formula	symmetry	system	theory	remark	result
CaRuC	P4/nmm	-	DFT (PBEsol)	doubtful	stiffness matrix element C11 168.8 GPa; stiffness matrix element C12 61.73 GPa; Poisson's ratio (Hill) 0.223
orthorhombic Ta2VRu5 (100)	Pbam, orthorhombic	13.3 Å film	DFT (PBEsol)	-	surface formation energy 3.22 J m⁻²
hexagonal Co3Pd (10-10)	P63/mmc, hexagonal	8.9 Å film	DFT (r2SCAN)	-	surface formation energy 1.92 J m⁻²
Sc5MoN6	C2/m	-	DFT (PBEsol)	-	electronic DOS in a window of about ±0.4 eV centered on the Fermi energy 0.358 states/eV per atom
chalcopyrite BeCN2	I-42d	-	hybrid DFT (HSE06)	-	calculated Eg 5.19 eV
YSc2Al	P4mm	Pb substituting for Al, 1 in 8	PET-OMat-S (machine-learned potential)	-	substitutional energy 0.14 eV
Co2AsTe2	P63/mmc	sheet, 3 layers	r2SCAN+D3(BJ)	-	average nearest-neighbour interatomic distance 2.454 angstrom; height difference Δz between the highest and lowest atoms 22.05 angstrom; average layer-to-layer distance 8.395 angstrom
trigonal Ti3Cr3CN5	P3m1, trigonal	neutral chromium vacancy (V(Cr)) (site 1 of 3), 48-atom cell, from the pure elements	hybrid DFT (HSE06)	not the ground state; doubtful: it includes the strain energy of another functional's geometry	defect formation enthalpy ΔHf 4.74 eV